Simulation summary

When the gas-phase redistribution reaction SiH2(CH3)2 + SiH4 → 2 SiH3CH3 is calculated with transition-state theory with Eckart tunneling on CCSD(T)//ωB97X-D3(BJ) (remark: not checked against measurements), the log10 of the rate constant in cm³ molecule⁻¹ s⁻¹ (100 °C, high-pressure limit) is -55.6, the log10 of the rate constant in cm³ molecule⁻¹ s⁻¹ (200 °C, high-pressure limit) is -46.7, the log10 of the rate constant in cm³ molecule⁻¹ s⁻¹ (300 °C, high-pressure limit) is -40.8 and the log10 of the rate constant in cm³ molecule⁻¹ s⁻¹ (400 °C, high-pressure limit) is -36.7.

We ran transition-state theory with Eckart tunneling on PW6B95-D3(BJ)//ωB97X-D3(BJ) on the gas-phase ligand exchange Ni(CH2CHCH2)Cp + SiH2I2 → NiCpI + SiH2ICH2CHCH2 (remark: not checked against measurements; needs a change of spin, so may be far slower; another path, which needs no crossing of spins, may set the rate) and found that its log10 of the rate constant in cm³ molecule⁻¹ s⁻¹ (100 °C, triplet path, high-pressure limit) is -24.6, its log10 of the rate constant in cm³ molecule⁻¹ s⁻¹ (200 °C, triplet path, high-pressure limit) is -22.5, its log10 of the rate constant in cm³ molecule⁻¹ s⁻¹ (300 °C, triplet path, high-pressure limit) is -21.1 and its log10 of the rate constant in cm³ molecule⁻¹ s⁻¹ (400 °C, triplet path, high-pressure limit) is -20.1.

We ran transition-state theory with Eckart tunneling on r²SCAN-D4//ωB97X-D3(BJ) on the protonolysis reaction BH2Br(g) + H2(g) → BH3(g) + HBr(g) (remark: the same calculation in ωB97M-V missed its lab check on rates) and found that its log10 of the rate constant in cm³ molecule⁻¹ s⁻¹ (100 °C, high-pressure limit) is -22.9, its log10 of the rate constant in cm³ molecule⁻¹ s⁻¹ (200 °C, high-pressure limit) is -20.5, its log10 of the rate constant in cm³ molecule⁻¹ s⁻¹ (300 °C, high-pressure limit) is -18.9 and its log10 of the rate constant in cm³ molecule⁻¹ s⁻¹ (400 °C, high-pressure limit) is -17.9.

When the gas-phase ligand exchange Ta(N(CH3)2)5 + AlH(CH3)2 → TaH(N(CH3)2)4 + Al(N(CH3)2)(CH3)2 is calculated with transition-state theory with Eckart tunneling on r²SCAN-D4//ωB97X-D3(BJ) (remark: not checked against measurements; in ωB97M-V at 300 °C it's limited by collisions, so only an upper bound; overstated, as the saddle lies below the reactants), the log10 of the rate constant in cm³ molecule⁻¹ s⁻¹ (100 °C, high-pressure limit) is -9.5, the log10 of the rate constant in cm³ molecule⁻¹ s⁻¹ (200 °C, high-pressure limit) is -9.5, the log10 of the rate constant in cm³ molecule⁻¹ s⁻¹ (300 °C, high-pressure limit) is -9.4 and the log10 of the rate constant in cm³ molecule⁻¹ s⁻¹ (400 °C, high-pressure limit) is -9.4.

We ran transition-state theory with Eckart tunneling on PW6B95-D3(BJ)//ωB97X-D3(BJ) on the gas-phase insertion Si(CH3)3(N(CH3)2) + SiHCl → CH3N(CH3)Si(CH3)2SiHClCH3 (remark: the same calculation in ωB97M-V missed its lab check on rates; may be far slower at low pressure) and found that its log10 of the rate constant in cm³ molecule⁻¹ s⁻¹ (100 °C, high-pressure limit) is -21.7, its log10 of the rate constant in cm³ molecule⁻¹ s⁻¹ (200 °C, high-pressure limit) is -20.5, its log10 of the rate constant in cm³ molecule⁻¹ s⁻¹ (300 °C, high-pressure limit) is -19.7 and its log10 of the rate constant in cm³ molecule⁻¹ s⁻¹ (400 °C, high-pressure limit) is -19.1.

When the protonolysis reaction SnCl2(g) + HI(g) → SnClI(g) + HCl(g) is calculated with transition-state theory with Eckart tunneling on r²SCAN-D4//ωB97X-D3(BJ) (remark: the same calculation in ωB97M-V missed its lab check on rates; overstated, as the saddle lies below the reactants), the log10 of the rate constant in cm³ molecule⁻¹ s⁻¹ (100 °C, high-pressure limit) is -9.8, the log10 of the rate constant in cm³ molecule⁻¹ s⁻¹ (200 °C, high-pressure limit) is -10.3, the log10 of the rate constant in cm³ molecule⁻¹ s⁻¹ (300 °C, high-pressure limit) is -10.7 and the log10 of the rate constant in cm³ molecule⁻¹ s⁻¹ (400 °C, high-pressure limit) is -11.0.

When gas-phase [Ni(tmeda)Cl2] + NH2 ⟶ [Ni(CH3N(CH2)CH2CH2N(CH3)CH3)Cl2] + NH3 (tmeda: tetramethylethylenediamine) is calculated with transition-state theory with Eckart tunneling on PBE0-D3(BJ)//ωB97X-D3(BJ) (ωB97X-V for some structures) (remark: not checked against measurements; spin-contaminated), the log10 of the rate constant in cm³ molecule⁻¹ s⁻¹ (100 °C, high-pressure limit) is -18.6, the log10 of the rate constant in cm³ molecule⁻¹ s⁻¹ (200 °C, high-pressure limit) is -17.8, the log10 of the rate constant in cm³ molecule⁻¹ s⁻¹ (300 °C, high-pressure limit) is -17.3 and the log10 of the rate constant in cm³ molecule⁻¹ s⁻¹ (400 °C, high-pressure limit) is -16.8.

We ran transition-state theory with Eckart tunneling on PW6B95-D3(BJ)//ωB97X-D3(BJ) on the gas-phase abstraction Ti(CH3)Cl3 + CH3 → Ti(CH3)Cl2 + CH3Cl (remark: not checked against measurements) and found that its log10 of the rate constant in cm³ molecule⁻¹ s⁻¹ (100 °C, high-pressure limit) is -19.1, its log10 of the rate constant in cm³ molecule⁻¹ s⁻¹ (200 °C, high-pressure limit) is -17.6, its log10 of the rate constant in cm³ molecule⁻¹ s⁻¹ (300 °C, high-pressure limit) is -16.7 and its log10 of the rate constant in cm³ molecule⁻¹ s⁻¹ (400 °C, high-pressure limit) is -16.0.

When the protonolysis reaction Ga(C2H5)3(g) + PH3(g) → Ga(C2H5)2(PH2)(g) + C2H6(g) is calculated with transition-state theory with Eckart tunneling on r²SCAN-D4//ωB97X-D3(BJ) (remark: the same calculation in ωB97M-V missed its lab check on rates), the log10 of the rate constant in cm³ molecule⁻¹ s⁻¹ (100 °C, high-pressure limit) is -23.9, the log10 of the rate constant in cm³ molecule⁻¹ s⁻¹ (200 °C, high-pressure limit) is -21.8, the log10 of the rate constant in cm³ molecule⁻¹ s⁻¹ (300 °C, high-pressure limit) is -20.3 and the log10 of the rate constant in cm³ molecule⁻¹ s⁻¹ (400 °C, high-pressure limit) is -19.3.

When the protonolysis reaction Sn(CH3O)(CH3)3(g) + CH3OH(g) → Sn(CH3O)2(CH3)2(g) + CH4(g) is calculated with transition-state theory with Eckart tunneling on r²SCAN-D4//ωB97X-D3(BJ) (remark: the same calculation in ωB97M-V missed its lab check on rates), the log10 of the rate constant in cm³ molecule⁻¹ s⁻¹ (100 °C, high-pressure limit) is -27.7, the log10 of the rate constant in cm³ molecule⁻¹ s⁻¹ (200 °C, high-pressure limit) is -25.0, the log10 of the rate constant in cm³ molecule⁻¹ s⁻¹ (300 °C, high-pressure limit) is -23.2 and the log10 of the rate constant in cm³ molecule⁻¹ s⁻¹ (400 °C, high-pressure limit) is -21.8.

We ran transition-state theory with Eckart tunneling on PW6B95-D3(BJ)//ωB97X-D3(BJ) on gas-phase ligand exchange between NbBr5 and Al(N(CH3)2)3 to form Nb(N(CH3)2)Br4 and Al(N(CH3)2)2Br (remark: not checked against measurements; in ωB97M-V at 300 °C it's limited by collisions, so only an upper bound; overstated, as the saddle lies below the reactants) and found that its log10 of the rate constant in cm³ molecule⁻¹ s⁻¹ (100 °C, high-pressure limit) is -9.7, its log10 of the rate constant in cm³ molecule⁻¹ s⁻¹ (200 °C, high-pressure limit) is -9.6, its log10 of the rate constant in cm³ molecule⁻¹ s⁻¹ (300 °C, high-pressure limit) is -9.6 and its log10 of the rate constant in cm³ molecule⁻¹ s⁻¹ (400 °C, high-pressure limit) is -9.6.

We ran transition-state theory with Eckart tunneling on PW6B95-D3(BJ)//ωB97X-D3(BJ) on the gas-phase ligand exchange SiH2I2 + SiH(CH3)3 → SiH3I + SiI(CH3)3 (remark: not checked against measurements; part of the path wasn't followed, so the barrier may be higher) and found that its log10 of the rate constant in cm³ molecule⁻¹ s⁻¹ (100 °C, high-pressure limit) is -32.4, its log10 of the rate constant in cm³ molecule⁻¹ s⁻¹ (200 °C, high-pressure limit) is -28.6, its log10 of the rate constant in cm³ molecule⁻¹ s⁻¹ (300 °C, high-pressure limit) is -26.1 and its log10 of the rate constant in cm³ molecule⁻¹ s⁻¹ (400 °C, high-pressure limit) is -24.4.

When the gas-phase protolysis MoCp2Cl2 + HI → MoCp2ClI + HCl is calculated with transition-state theory with Eckart tunneling on PW6B95-D3(BJ)//ωB97X-D3(BJ) (remark: the same calculation in ωB97M-V missed its lab check on rates; spin-contaminated), the log10 of the rate constant in cm³ molecule⁻¹ s⁻¹ (100 °C, high-pressure limit) is -23.5, the log10 of the rate constant in cm³ molecule⁻¹ s⁻¹ (200 °C, high-pressure limit) is -21.4, the log10 of the rate constant in cm³ molecule⁻¹ s⁻¹ (300 °C, high-pressure limit) is -20.1 and the log10 of the rate constant in cm³ molecule⁻¹ s⁻¹ (400 °C, high-pressure limit) is -19.2.

We ran transition-state theory with Eckart tunneling on PBE0-D3(BJ)//ωB97X-D3(BJ) on the reaction WO2Cl2(g) + SiH2Cl2(g) → WO2(SiHCl2)Cl(g) + HCl(g) (remark: not checked against measurements) and found that its log10 of the rate constant in cm³ molecule⁻¹ s⁻¹ (100 °C, high-pressure limit) is -36.5, its log10 of the rate constant in cm³ molecule⁻¹ s⁻¹ (200 °C, high-pressure limit) is -31.9, its log10 of the rate constant in cm³ molecule⁻¹ s⁻¹ (300 °C, high-pressure limit) is -28.9 and its log10 of the rate constant in cm³ molecule⁻¹ s⁻¹ (400 °C, high-pressure limit) is -26.7.

We ran transition-state theory with Eckart tunneling on PW6B95-D3(BJ)//ωB97X-D3(BJ) on the gas-phase reaction HfCp2Cl2 + cyclo[NHSiH2NHSiH2] → Hf(NHSiH2NHSiH2(cyclo[CHCHCHCHCH]))CpCl2 (second reactant: a molecular model of a silazane ring of two Si; surface modeled: silicon nitride) (remark: not checked against measurements; another of the model's groups binds in the highest saddle, which may lie too low; a structure keeps a stray imaginary mode; part of the path wasn't followed, so the barrier may be higher) and found that its log10 of the rate constant in cm³ molecule⁻¹ s⁻¹ (100 °C, high-pressure limit) is -26.1, its log10 of the rate constant in cm³ molecule⁻¹ s⁻¹ (200 °C, high-pressure limit) is -24.1, its log10 of the rate constant in cm³ molecule⁻¹ s⁻¹ (300 °C, high-pressure limit) is -22.7 and its log10 of the rate constant in cm³ molecule⁻¹ s⁻¹ (400 °C, high-pressure limit) is -21.7.

When the gas-phase ligand exchange Nb(N(CH3)2)5 + Si2H6 → NbH(N(CH3)2)4 + CH3N(CH3)SiH2SiH3 is calculated with transition-state theory with Eckart tunneling on r²SCAN-D4//ωB97X-D3(BJ) (remark: not checked against measurements), the log10 of the rate constant in cm³ molecule⁻¹ s⁻¹ (100 °C, high-pressure limit) is -24.0, the log10 of the rate constant in cm³ molecule⁻¹ s⁻¹ (200 °C, high-pressure limit) is -22.4, the log10 of the rate constant in cm³ molecule⁻¹ s⁻¹ (300 °C, high-pressure limit) is -21.3 and the log10 of the rate constant in cm³ molecule⁻¹ s⁻¹ (400 °C, high-pressure limit) is -20.5.

When the protonolysis reaction HfF3I(g) + HI(g) → HfF2I2(g) + HF(g) is calculated with transition-state theory with Eckart tunneling on PBE0-D3(BJ)//ωB97X-D3(BJ) (remark: the same calculation in ωB97M-V missed its lab check on rates), the log10 of the rate constant in cm³ molecule⁻¹ s⁻¹ (100 °C, high-pressure limit) is -17.2, the log10 of the rate constant in cm³ molecule⁻¹ s⁻¹ (200 °C, high-pressure limit) is -16.3, the log10 of the rate constant in cm³ molecule⁻¹ s⁻¹ (300 °C, high-pressure limit) is -15.8 and the log10 of the rate constant in cm³ molecule⁻¹ s⁻¹ (400 °C, high-pressure limit) is -15.3.

When the gas-phase ligand exchange TaF5 + SiCl(CH3)3 → TaClF4 + SiF(CH3)3 is calculated with transition-state theory with Eckart tunneling on PBE0-D3(BJ)//ωB97X-D3(BJ) (remark: not checked against measurements), the log10 of the rate constant in cm³ molecule⁻¹ s⁻¹ (100 °C, high-pressure limit) is -20.0, the log10 of the rate constant in cm³ molecule⁻¹ s⁻¹ (200 °C, high-pressure limit) is -18.9, the log10 of the rate constant in cm³ molecule⁻¹ s⁻¹ (300 °C, high-pressure limit) is -18.2 and the log10 of the rate constant in cm³ molecule⁻¹ s⁻¹ (400 °C, high-pressure limit) is -17.7.

We ran transition-state theory with Eckart tunneling on PBE0-D3(BJ)//ωB97X-D3(BJ) on the gas-phase addition pathway from Nb((CH3)3CN)(N(CH3)2)3 + N2H4 to Nb((CH3)3CNH)(N(CH3)2)3(NH2NH) (remark: not checked against measurements; may be far slower at low pressure) and found that its log10 of the rate constant in cm³ molecule⁻¹ s⁻¹ (100 °C, high-pressure limit) is -23.5, its log10 of the rate constant in cm³ molecule⁻¹ s⁻¹ (200 °C, high-pressure limit) is -21.8, its log10 of the rate constant in cm³ molecule⁻¹ s⁻¹ (300 °C, high-pressure limit) is -20.5 and its log10 of the rate constant in cm³ molecule⁻¹ s⁻¹ (400 °C, high-pressure limit) is -19.6.

We ran transition-state theory with Eckart tunneling on PW6B95-D3(BJ)//ωB97X-D3(BJ) on the gas-phase protolysis MoF5 + CH3OH → Mo(CH3O)F4 + HF (remark: the same calculation in ωB97M-V missed its lab check on rates; overstated, as the saddle lies below the reactants) and found that its log10 of the rate constant in cm³ molecule⁻¹ s⁻¹ (100 °C, high-pressure limit) is -12.6, its log10 of the rate constant in cm³ molecule⁻¹ s⁻¹ (200 °C, high-pressure limit) is -13.0, its log10 of the rate constant in cm³ molecule⁻¹ s⁻¹ (300 °C, high-pressure limit) is -13.2 and its log10 of the rate constant in cm³ molecule⁻¹ s⁻¹ (400 °C, high-pressure limit) is -13.3.

We ran transition-state theory with Eckart tunneling on ωB97M-V//ωB97X-D3(BJ) on the protonolysis reaction Ta(NH2)Cl4(g) + NH3(g) → Ta(NH2)2Cl3(g) + HCl(g) (remark: this method missed its lab check on rates) and found that its log10 of the rate constant in cm³ molecule⁻¹ s⁻¹ (100 °C, high-pressure limit) is -19.8, its log10 of the rate constant in cm³ molecule⁻¹ s⁻¹ (200 °C, high-pressure limit) is -18.4, its log10 of the rate constant in cm³ molecule⁻¹ s⁻¹ (300 °C, high-pressure limit) is -17.5 and its log10 of the rate constant in cm³ molecule⁻¹ s⁻¹ (400 °C, high-pressure limit) is -16.7.

We ran transition-state theory with Eckart tunneling on PW6B95-D3(BJ)//ωB97X-D3(BJ) on gas-phase ligand exchange between HfF4 and SiCl4 to form HfClF3 and SiCl3F (remark: not checked against measurements; part of the path wasn't followed, so the barrier may be higher) and found that its log10 of the rate constant in cm³ molecule⁻¹ s⁻¹ (100 °C, high-pressure limit) is -20.1, its log10 of the rate constant in cm³ molecule⁻¹ s⁻¹ (200 °C, high-pressure limit) is -18.9, its log10 of the rate constant in cm³ molecule⁻¹ s⁻¹ (300 °C, high-pressure limit) is -18.1 and its log10 of the rate constant in cm³ molecule⁻¹ s⁻¹ (400 °C, high-pressure limit) is -17.6.

When the protonolysis reaction GeCl4(g) + HBr(g) → GeBrCl3(g) + HCl(g) is calculated with transition-state theory with Eckart tunneling on PW6B95-D3(BJ)//ωB97X-D3(BJ) (remark: the same calculation in ωB97M-V missed its lab check on rates), the log10 of the rate constant in cm³ molecule⁻¹ s⁻¹ (100 °C, high-pressure limit) is -31.0, the log10 of the rate constant in cm³ molecule⁻¹ s⁻¹ (200 °C, high-pressure limit) is -27.1, the log10 of the rate constant in cm³ molecule⁻¹ s⁻¹ (300 °C, high-pressure limit) is -24.6 and the log10 of the rate constant in cm³ molecule⁻¹ s⁻¹ (400 °C, high-pressure limit) is -22.7.

We ran transition-state theory with Eckart tunneling on PW6B95-D3(BJ)//ωB97X-D3(BJ) on the gas-phase ligand exchange Ir(Me-amd)(CO)2 + Al(CH3)3 → Ir(CH3)(CO)2 + Al(Me-amd)(CH3)2 (Me-amd: N,N'-dimethylacetamidinate) (remark: not checked against measurements; one step's saddle wasn't found in DFT; overstated, as the saddle lies below the reactants; the pair may be trapped as a complex) and found that its log10 of the rate constant in cm³ molecule⁻¹ s⁻¹ (100 °C, high-pressure limit) is -13.5, its log10 of the rate constant in cm³ molecule⁻¹ s⁻¹ (200 °C, high-pressure limit) is -14.0, its log10 of the rate constant in cm³ molecule⁻¹ s⁻¹ (300 °C, high-pressure limit) is -14.3 and its log10 of the rate constant in cm³ molecule⁻¹ s⁻¹ (400 °C, high-pressure limit) is -14.5.

When the gas-phase addition WOF4 + SiH3N(CH3)2 → W(N(CH3)2)(SiH3O)F4 is calculated with transition-state theory with Eckart tunneling on PBE0-D3(BJ)//ωB97X-D3(BJ) (remark: not checked against measurements; may be far slower at low pressure), the log10 of the rate constant in cm³ molecule⁻¹ s⁻¹ (100 °C, high-pressure limit) is -19.5, the log10 of the rate constant in cm³ molecule⁻¹ s⁻¹ (200 °C, high-pressure limit) is -18.8, the log10 of the rate constant in cm³ molecule⁻¹ s⁻¹ (300 °C, high-pressure limit) is -18.3 and the log10 of the rate constant in cm³ molecule⁻¹ s⁻¹ (400 °C, high-pressure limit) is -17.9.

When the gas-phase abstraction Ta(CH3O)5 + CH3 → Ta(CH3O)4(HCHO) + CH4 is calculated with transition-state theory with Eckart tunneling on PW6B95-D3(BJ)//ωB97X-D3(BJ) (remark: not checked against measurements), the log10 of the rate constant in cm³ molecule⁻¹ s⁻¹ (100 °C, high-pressure limit) is -17.1, the log10 of the rate constant in cm³ molecule⁻¹ s⁻¹ (200 °C, high-pressure limit) is -16.5, the log10 of the rate constant in cm³ molecule⁻¹ s⁻¹ (300 °C, high-pressure limit) is -16.0 and the log10 of the rate constant in cm³ molecule⁻¹ s⁻¹ (400 °C, high-pressure limit) is -15.6.

When the protonolysis reaction SnHCl3(g) + H2(g) → SnH2Cl2(g) + HCl(g) is calculated with transition-state theory with Eckart tunneling on PW6B95-D3(BJ)//ωB97X-D3(BJ) (remark: the same calculation in ωB97M-V missed its lab check on rates), the log10 of the rate constant in cm³ molecule⁻¹ s⁻¹ (100 °C, high-pressure limit) is -36.9, the log10 of the rate constant in cm³ molecule⁻¹ s⁻¹ (200 °C, high-pressure limit) is -31.5, the log10 of the rate constant in cm³ molecule⁻¹ s⁻¹ (300 °C, high-pressure limit) is -28.0 and the log10 of the rate constant in cm³ molecule⁻¹ s⁻¹ (400 °C, high-pressure limit) is -25.5.

When the gas-phase ligand exchange HfI4 + GeH4 → HfHI3 + GeH3I is calculated with transition-state theory with Eckart tunneling on PBE0-D3(BJ)//ωB97X-D3(BJ) (remark: not checked against measurements), the log10 of the rate constant in cm³ molecule⁻¹ s⁻¹ (100 °C, high-pressure limit) is -29.1, the log10 of the rate constant in cm³ molecule⁻¹ s⁻¹ (200 °C, high-pressure limit) is -25.8, the log10 of the rate constant in cm³ molecule⁻¹ s⁻¹ (300 °C, high-pressure limit) is -23.6 and the log10 of the rate constant in cm³ molecule⁻¹ s⁻¹ (400 °C, high-pressure limit) is -22.0.

We ran transition-state theory with Eckart tunneling on PBE0-D3(BJ)//ωB97X-D3(BJ) on the gas-phase ligand exchange Sn(CH3)2Cl2 + Al(CH3)3 → Sn(CH3)3Cl + Al(CH3)2Cl (remark: not checked against measurements; overstated, as the saddle lies below the reactants) and found that its log10 of the rate constant in cm³ molecule⁻¹ s⁻¹ (100 °C, high-pressure limit) is -16.6, its log10 of the rate constant in cm³ molecule⁻¹ s⁻¹ (200 °C, high-pressure limit) is -16.3, its log10 of the rate constant in cm³ molecule⁻¹ s⁻¹ (300 °C, high-pressure limit) is -16.1 and its log10 of the rate constant in cm³ molecule⁻¹ s⁻¹ (400 °C, high-pressure limit) is -15.9.

When the gas-phase protolysis Ni(CH2CHCH2)Cp + CH3SH → Ni(CH2CHCH2)(CH3S) + CpH is calculated with transition-state theory with Eckart tunneling on ωB97M-V//ωB97X-D3(BJ) (remark: this method missed its lab check on rates; part of the path wasn't followed, so the barrier may be higher), the log10 of the rate constant in cm³ molecule⁻¹ s⁻¹ (100 °C, high-pressure limit) is -24.2, the log10 of the rate constant in cm³ molecule⁻¹ s⁻¹ (200 °C, high-pressure limit) is -22.1, the log10 of the rate constant in cm³ molecule⁻¹ s⁻¹ (300 °C, high-pressure limit) is -20.8 and the log10 of the rate constant in cm³ molecule⁻¹ s⁻¹ (400 °C, high-pressure limit) is -19.8.

When the addition channel of the gas-phase WOF4 + HF reaction leading to W(OH)F5 is calculated with transition-state theory with Eckart tunneling on PW6B95-D3(BJ)//ωB97X-D3(BJ) (ωB97X-V for some structures) (remark: not checked against measurements; may be far slower at low pressure), the log10 of the rate constant in cm³ molecule⁻¹ s⁻¹ (100 °C, high-pressure limit) is -21.8, the log10 of the rate constant in cm³ molecule⁻¹ s⁻¹ (200 °C, high-pressure limit) is -20.0, the log10 of the rate constant in cm³ molecule⁻¹ s⁻¹ (300 °C, high-pressure limit) is -18.8 and the log10 of the rate constant in cm³ molecule⁻¹ s⁻¹ (400 °C, high-pressure limit) is -17.9.

We ran transition-state theory with Eckart tunneling on CCSD(T)//ωB97X-D3(BJ) on the protonolysis reaction InH2F(g) + H2(g) → InH3(g) + HF(g) (remark: the same calculation in ωB97M-V missed its lab check on rates; its basis overbinds saddles with such heavy atoms, so the barrier is probably too low) and found that its log10 of the rate constant in cm³ molecule⁻¹ s⁻¹ (100 °C, high-pressure limit) is -23.5, its log10 of the rate constant in cm³ molecule⁻¹ s⁻¹ (200 °C, high-pressure limit) is -21.0, its log10 of the rate constant in cm³ molecule⁻¹ s⁻¹ (300 °C, high-pressure limit) is -19.4 and its log10 of the rate constant in cm³ molecule⁻¹ s⁻¹ (400 °C, high-pressure limit) is -18.3.